Q: What does PBEsol on HSE06 geometries give for an oxygen atom occupying a nitrogen lattice site in β-Si₃N₄ (charge -2, spin 1/2, on the N site with 3 Si at a mean 1.74 Å, about C1 symmetry, nucleus: N with 3 Si at 1.71 to 1.82 Å, 4.45 Å from the atom with the most spin) (remark: this charge is never the stable one)?
A: The isotropic ¹⁴N hfcc is 24.5 MHz, the b(¹⁴N) in A∥ = a + 2b is 2.03 MHz, the ¹⁴N NQCC is -1.90 MHz and the net spin within the atom's Voronoi cell is 0.048 electrons.